Calculated properties

Task: estimate the hybrid DFT (HSE06) result for the point defect Au_Si in zinc-blende GeSi in F4̄3m (an ordered alloy, charge +1, spin 1, about C1 symmetry, nucleus: Ge with 3 Si at 2.38 to 2.42 Å and 1 Au at 2.50 Å, 2.5 Å from the atom with the most spin) (remark: the ground state is unsure; the isotropic part lacks core polarization).
Answer: ⁷³Ge isotropic HF parameter a -11.9 MHz and ⁷³Ge anisotropic hf coupling A_aniso (A∥ = A_iso + 2A_aniso) -5.18 MHz

Q: What does PBEsol on HSE06 geometries give for B on Ge's site next to S on Ge's site in diamond-cubic Ge in Fd-3m (at the measured lattice, charge 0, spin 1/2, about Cs symmetry, nucleus: Ge with 4 Ge at 2.44 to 2.45 Å, 3.95 Å from the atom with the most spin) (remark: the isotropic part lacks core polarization)?
A: The ⁷³Ge isotropic HF parameter a is -15.6 MHz and the ⁷³Ge anisotropic hf coupling A_aniso (A∥ = A_iso + 2A_aniso) is -1.21 MHz.

Task: estimate the hybrid DFT (HSE06) result for Hᵢ–As_Ge in argutite (GeO₂) (charge +1, spin 1/2, about C1 symmetry, nucleus: Ge with 6 O at 1.85 to 1.91 Å, 3.41 Å from the atom with the most spin) (remark: this charge is never the stable one; the isotropic part lacks core polarization).
Answer: ⁷³Ge isotropic HF parameter a -15.3 MHz and ⁷³Ge anisotropic hf coupling A_aniso (A∥ = A_iso + 2A_aniso) -0.38 MHz